DFT results

ordered Sc$_{0.25}$In$_{0.25}$Al$_{0.25}$Ga$_{0.25}$N (Imma), +0.8% (010) biaxial strain | GGA-PBEsol (remark: doubtful) | harmonic average of the effective mass of holes over crystal directions: 0.572 m₀
ordered Sr$_{0.5}$Ca$_{0.5}$TiO$_3$ (I-42m), under +4.5% shear between [100] and [001] | PBEsol+U (remark: doubtful) | harmonic average of the effective mass of holes over crystal directions: 2.166 m₀
ordered AlAs$_{0.25}$P$_{0.25}$Sb$_{0.5}$ (Fmm2) | r²SCAN | harmonic average of the effective mass of holes over crystal directions: 0.357 m₀
Ga6TeSe2S3, sheet, +1.6% uniaxial strain along a shortest lattice vector | r²SCAN (remark: doubtful) | harmonic average of the effective mass of holes over crystal directions: 2.485 m₀
HfPtS2Se2 (P3m1), -1% uniaxial strain along [1-100] | PBE+D3(BJ) (remark: doubtful: the gap is so narrow that the bands may be inverted) | harmonic average of the effective mass of holes over crystal directions: 0.995 m₀
ordered Al$_{0.25}$Ga$_{0.75}$BNP (P-6m2) | PBE+D3(BJ) (remark: doubtful: the gap is so narrow that the bands may be inverted) | harmonic average of the effective mass of holes over crystal directions: 0.228 m₀
AlAs$_3$Ga$_2$ (Cm), uniaxial strain ∥ [100]: -1% | GGA-PBE | harmonic average of the effective mass of holes over crystal directions: 0.094 m₀ | E$_{strained}$ − E$_{unstrained}$: 0.789 meV/atom | stress along the uniaxial loading direction (positive for tension): -1.040 GPa
AsFMgZn (P3m1) | PBE+D3(BJ) | harmonic average of the effective mass of holes over crystal directions: 0.644 m₀